Calculated properties

Si(110) with H termination away from the reaction site, reaction SiH3CH3(g) → SiH3* + CH3* (dissociative adsorption) at two top atoms that face each other across a trough (bare Si and bare Si), A = 1.25 nm² per surface cell / r2SCAN+rVV10 (remark: not checked against measurements) / adsorption energy of the reactant before it reacts (negative values mean binding): -0.23 eV / ΔE_rxn from the separated reactants to the product: -2.21 eV
hydrogen interstitial (H_i) in amorphous Sn-Zn oxide with Sn:Zn = 1:1, model 3 (155 atoms/cell) / HSE06 + transition-state theory with r2SCAN prefactors (remark: a learned potential made the glass; the activation energy is too high, to judge by measurements on In-Ga-Zn oxides) / Ea(D) of the defect (q = +1, 100–400 °C): 1.01 eV / log10 of the diffusion pre-exponential factor D0 in cm²/s, charge state +1, 100 to 400 °C: -2.3
am-Ta2O5 with a surface OH concentration of 4.7 per nm², N atom (in C6H19N3OTa; bonded to 2 C and Ta; one of 3 alike) of the adsorbed product of the step O-Ta(NMe2)4* + H2O → O-Ta(NMe2)3(OH)* + HNMe2 (earlier: Ta(NMe2)5 binds at O-H and loses NMe2 as HNMe2), surface concentration Γ = 0.79 nm⁻² / PBEsol ΔSCF on r2SCAN+rVV10 geometries (remark: not checked against measurements; one small patch, and a learned potential made the glass; the surface is metastable, as it has a lower form; the product may have lower forms) / core-level N 1s binding-energy shift relative to N bonded to 2 C and Ta in gaseous Ta(NMe2)5, a mean over 5 such atoms: -0.04 eV
amorphous Al2O3/amorphous InGa3Zn2O8 heterostructure, added O atom (bonded to 1 Al at 1.77 Å and 2 Ga at 1.97 to 2.01 Å; 0.8 Å into the amorphous InGa3Zn2O8 from the interface) at interstitial O (charge -2; 0.8 Å into the amorphous InGa3Zn2O8 from the interface) in a stack / hybrid DFT (HSE06) (remark: one small model of the interface; includes a wider rearrangement of the stack; atoms move off their sites) / ground-state O partial charge from intrinsic atomic orbitals: -0.84 e
Hf at the coincidence interface of Cu(111) with O-terminated α-quartz SiO2(0001), one solute atom per 0.66 nm², matched at 4:1 surface cells, rotated by 0°, SiO2 strained by 2.8% and 2.8% / DFT (r2SCAN) (remark: not checked against measurements; an idealized interface, with no sites tried inside the SiO2; may depend strongly on the coverage) / ΔE_seg for the most stable segregation site, bulk Cu substitutional reference (negative = attractive): -4.29 eV
β-Si3N4 (P6_3/m, #176), nearest-neighbor B_Si–C_Si pair, spin state with total moment 1 μB for defect charge 0 and 0 μB for defect charge -1, metastable form of the defect at charge 0 / DFT (r2SCAN) (remark: the pair isn't bound at some charges; from an extrapolated curve; such barriers missed their lab check, and real ones can be far lower) / classical activation energy for hole capture at charge -1, from the CC diagram: 0.00 eV / Marcus hole-capture barrier, q = -1: 0.01 eV
zinc blende ZnO with S on 2.08% of the anion sites, stress-free, Zn48O47S cell / DFT (r2SCAN) (remark: not checked against measurements) / a-axis length: 4.569 Å
α-cristobalite SiO2(101) with 4.9 single silanols per nm², band of the O-C stretch of CH3 bonded to O (the 3rd highest in wavenumber of 3 such; one mode per cell) at the reacting site before the step O-Hf(OMe)3* + H2S → O-Hf(OMe)2(SH)* + MeOH (earlier: Hf(OMe)4 monomer binds at O-H and loses OMe as MeOH), 1.6 nm² cell / r2SCAN+rVV10 (remark: not checked against measurements) / IIR per cell (E ⊥ surface): 0.6 km/mol
one Cs atom on a substrate-free 1T-HfS2 single layer with an isolated S vacancy in the upper atomic plane of S, where the adatom comes to rest after approaching the upper face / r2SCAN+rVV10 (remark: this method missed its lab check) / height above the mid-plane of the sheet: 3.45 Å
Al2SbAs (P-4m2, #115), Ru_Al center, alloy with ordered site occupancies / G₀W₀@r2SCAN + r2SCAN+rVV10 relaxation energies (remark: spin-orbit coupling matters here, and is left out; less sure for a partly filled d or f shell; not converged with the cell's size; not checked against measurements) / (0/+1) defect level above the top of the valence band: 0.65 eV / (-1/0) defect level above the top of the valence band: 1.29 eV
AlN(0001), with OH on three in four of the top Al atoms and H2O on the rest, surface O atom (bonded to H and Al; accepting an H bond from O; level with the adsorbate-free surface's top heavy atom) beside intact adsorbed AlCl3, coverage 1.00 per nm² / r2SCAN on r2SCAN+rVV10 geometries (remark: the slab has an unscreened polarization field; the surface is metastable, as it has a lower form; a bond of the surface opens) / ground-state Bader charge of O: -1.44 e / Bader charge on O in the core-hole state, including the charge of the hole: -0.84 e
clean GaAs(110) surface, reaction H2S(g) → SH* + H* (dissociative adsorption; SH goes to the Ga atom and H to the As atom) at two top atoms that face each other across a trough (bare Ga and bare As), A = 1.35 nm² per surface cell / transition-state theory on rev-vdW-DF2//r2SCAN+rVV10 (remark: r2SCAN+rVV10 missed its lab check on barriers) / log10 of the number of barrier crossings per second per free site from the gas at 1 Torr, 550 °C: 4.5 / log10 of the number of barrier crossings per second per free site from the gas at 1 Torr, 700 °C: 4.2 / log k (base 10, s⁻¹) referenced to the adsorbed state, T = 400 °C: 10.8 / log k (base 10, s⁻¹) referenced to the adsorbed state, T = 550 °C: 11.1 / log k (base 10, s⁻¹) referenced to the adsorbed state, T = 700 °C: 11.3